Calculated properties

Crystal & Symmetry & System & Theory & Remark & Result \\
\hline
Ga3Rh2Sr2 & C2/m, No. 12 & Ni-for-Rh substitution, on 1 of 8 sublattice sites & DFT (r2SCAN) & - & average bond length at the dopant site (5 nearest neighbors) 2.498 Å; volume change per atom -0.599 % \\
C5Y4 & Pbam, No. 55 & Zr-for-Y substitution (5-fold site), on 1 of 16 sublattice sites & DFT (r2SCAN) & doubtful: the cells may differ in a second way, such as a distortion that only some of them made, so their differences needn't come from the stated change & average bond length at the dopant site (5 nearest neighbors) 2.372 Å \\
CaO & P63/mmc & N substituting for O, 1 in 16 & DFT (r2SCAN) & - & average bond length at the dopant site (5 nearest neighbors) 2.382 Å; volume change per atom 0.794 % \\
BCaPt3 & P4mm, No. 99 & O-for-B substitution, on 1 of 8 sublattice sites & DFT (r2SCAN) & doubtful: a label or description may not fit the structure that was computed & average bond length at the dopant site (5 nearest neighbors) 2.233 Å \\
Ba2In2O5 & C2/c & Zn substituting for In, 1 in 8 & DFT (r2SCAN) & doubtful: the result may have an error that comes from the set-up or the analysis & average bond length at the dopant site (5 nearest neighbors) 2.170 Å \\
Ca2Ge4Pd3Rh & P-4m2, No. 115 & Li-for-Pd substitution (5-fold site), 16.7% Li doping & DFT (r2SCAN) & - & average bond length at the dopant site (5 nearest neighbors) 2.508 Å; volume change per atom -0.048 % \\